Formula & Symmetry & Functional & Result \\
\hline
CaZnGe & P6$_3$/mmc, no. 194 & r2SCAN & colour CIELAB (L*) 81; colour CIELAB (a*) -3; colour CIELAB (b*) 7; colour CIELAB (C*) 8 \\
Mn$_3$Ru$_4$Ga & Pmmm, no. 47 & r2SCAN & reflectance (450 nm) 59 %; reflectance (550 nm) 55 %; reflectance (633 nm) 56 %; reflectance (650 nm) 56 % \\
LaPd$_2$Ga$_2$ & P4/nmm, no. 129 & r2SCAN & unscreened plasma energy of free electrons 4.45 eV; least unscreened plasma energy over polarisations 2.93 eV; lowest plasmon 12.50 eV; plasmonic quality −ε1/ε2 at 633 nm 0.68; sunlight absorbed by an opaque piece 34 %; daylight through a 10 nm film 38 % \\
Sc$_4$AgGa$_3$ & P4/mmm, no. 123 & r2SCAN & reflectance (450 nm) 48 %; reflectance (550 nm) 53 %; reflectance (633 nm) 56 %; reflectance (650 nm) 57 % \\